First-principles data

[LAK on r2SCAN geometries] amorphous InGaZnO4 of low density (5.53 g/cm³), O atom (neighbours Zn at 1.91 Å (which has 4 O), Zn at 1.91 Å (4 O), In at 2.06 Å (4 O); H at 2.27 Å; 2.27 Å from the defect) at interstitial H (charge 0; as H on metal; nearest metals Zn at 1.7 Å, In at 2.4 Å, Zn at 2.7 Å, Zn at 3.0 Å and Zn at 3.8 Å) (remark: a learned potential made the glass; the structure isn't a minimum in HSE06; this form is never the stable one in HSE06): atomic s spin population ρs in the PAW sphere = 0.006 electrons, p contribution to the atom's net spin in its projector augmented-wave (PAW) sphere = 0.107 electrons